First-principles data

compound, symmetry, system, theory, remark, E_f [eV atom⁻¹]
MoP, P63/mmc, -, PET-MAD-S 1.6 (machine-learned potential), -, -0.7
Ge1 Si1 W1, I4mm, -, WC, doubtful: it includes the strain energy of another functional's geometry, -0.2
sodium silver gold oxide Na6AgAuO2, Fm-3m, -, SevenNet-l3i5+D3(BJ) (machine-learned potential), -, -0.8
intermetallic MnFeNi, I4mm, -, SevenNet-l3i5 (machine-learned potential), -, -0.1
strontium lead titanium oxide SrPbTi2O6, Fm-3m, -, DFT (r2SCAN), -, -3.0
Ge2 Hf1 O8 Zr1, P422, -, DFT (LDA), doubtful: it includes the strain energy of another functional's geometry, -2.9
Ge1 I2 La1 Y1, P2/m, -, PET-OMAD-S+D3(BJ) (machine-learned potential), -, -1.4
Fe2P-type Pt2Ge, P-62m, -, PET-OMAD-S (machine-learned potential), -, -0.4
ScBiSb2Te6, Cm, -, PET-OMAD-S+D3(BJ) (machine-learned potential), -, -0.4
Hf1 S2 Se2 Ti1, Pm, -, PBE+D3(BJ), -, -1.4
intermetallic NbW2, Cmmm, -, PET-OMat-S (machine-learned potential), -, 0.0
hafnium titanium niobium nitride Hf3TiNb2N6, C2/m, -, RPBE, doubtful: it includes the strain energy of another functional's geometry, -1.5
indium gallium aluminum antimonide InGa2Al2Sb5, Cm, -, DFT (r2SCAN), doubtful: it includes the strain energy of another functional's geometry, -0.2
Ca2SnGe, Amm2, -, r²SCAN+D3(BJ), doubtful: it includes the strain energy of another functional's geometry, -0.7
Hf6ZrTiN8, Fm-3m, -, SCAN, doubtful: it includes the strain energy of another functional's geometry, -2.0
cobalt nickel silicide CoNiSi4, R-3m, -, DFT (PBE), -, -0.4
tin zinc oxide Sn5ZnO6, Pmm2, -, PBE+D3(BJ), -, -1.3
In8 S1 Se5 Te2, Pm, -, PBEsol+D3(BJ), doubtful: it includes the strain energy of another functional's geometry, -0.4
yttrium aluminum indium nitride Y2Al3InN6, C2/m, -, DFT (r2SCAN), -, -1.2
Ga4 Se3 Te1, P2/m, "atomically thin sheet, 1 monolayer", r²SCAN+D3(BJ), -, -0.5
Mg6 Se5 Te1, P31m, -, MACE-MPA-0 (machine-learned potential), -, -1.2
titanium niobium carbide Ti3NbC2, Imm2, -, WC, doubtful: it includes the strain energy of another functional's geometry, -0.7
Sr2BiNbO6, I4/m, -, DFT (PBEsol), -, -2.6
molybdenum tungsten iron germanide MoW2Fe3Ge2, Pmmm, -, DFT (PBEsol), doubtful: it includes the strain energy of another functional's geometry, 0.2
intermetallic Co3Ir6Ag2Cu, Pm, -, DFT (PBEsol), -, 0.2
Bi1 Lu2 P1, R-3m, -, DFT (PBE), doubtful: it includes the strain energy of another functional's geometry, -1.1
hafnium niobium nitride HfNb5N6, C2/m, -, DFT (r2SCAN), doubtful: it includes the strain energy of another functional's geometry, -1.3
CoCu5S8, R-3m, -, SevenNet-0 (machine-learned potential), -, -0.1
HfZr3Nb2N6, P-6m2, -, r²SCAN+D3(BJ)-ATM, -, -1.7
bismuth bromide BiBr, C2/m, -, MACE-MPA-0+D3(BJ) (machine-learned potential), -, -0.7
rhenium tungsten sulfide ReWS4, Pm, "atomically thin sheet, 1 monolayer", PBE+D3(BJ), -, -0.6
hafnium zirconium titanium nitride Hf2ZrTi2N5, C2/m, -, PET-OMAD-S (machine-learned potential), -, -1.9